When Sb on In's site in zinc-blende InP (space group F-43m) (neutral) is calculated with PBEsol (remark: from a small supercell, whose images affect the defect strongly; the force constants are rough), the radial force constant kr between Sb and each of its 4 nearest P neighbours is 4.0 eV/Å².